A neutral O vacancy in BiK3O3 [I-43m] (O-rich conditions) was studied in r²SCAN, where its defect formation enthalpy ΔHf equals 3.7 eV.

A neutral vanadium vacancy in V2SrO5 [Pmmn] (V-rich conditions) was studied in r2SCAN+U, where its defect formation enthalpy ΔHf equals 6.0 eV.

A neutral In vacancy in In4SbS3 [I4/mmm] (In-rich conditions) was studied in r2SCAN+rVV10, where its defect formation enthalpy ΔHf equals 0.1 eV.

A neutral Se vacancy in AgCuCdSnSe4 [I-4] (Se-rich) was studied in r²SCAN, where its defect formation enthalpy ΔHf equals 1.8 eV.

A neutral Se vacancy in Sc5GeSe5 [C2/m] (Se-rich) was studied in r²SCAN, where its defect formation enthalpy ΔHf equals 4.3 eV.

A neutral Al vacancy in tristrontium aluminate [I4/mmm] (Al-rich conditions) was studied in r²SCAN, where its defect formation enthalpy ΔHf equals 9.0 eV.

Within r2SCAN+U, a neutral O vacancy in CoSn(PO4)2 [P21/m] (O-rich) is found to have a defect formation enthalpy ΔHf of 4.0 eV.

Within r²SCAN, a neutral Sr vacancy in Ag2Sr3 [R-3] (Sr-rich conditions) is found to have a defect formation enthalpy ΔHf of 0.8 eV.

Within r²SCAN, a neutral Fe vacancy in IrFeEr [Imma] (Fe-rich conditions) is found to have a defect formation enthalpy ΔHf of 2.0 eV.

A neutral Se vacancy in Mg2GeSe4 [I-42m] (Se-rich conditions) was studied in r2SCAN+rVV10, where its defect formation enthalpy ΔHf equals 2.3 eV.

A neutral O vacancy in Ni5GeO10B2 [Pmc21] (O-rich conditions) was studied in r2SCAN+U, where its defect formation enthalpy ΔHf equals 4.3 eV.

Within r2SCAN+rVV10, a neutral Te vacancy in cubic germanium monotelluride [Fm-3m] (Te-rich conditions) is found to have a defect formation enthalpy ΔHf of 2.5 eV.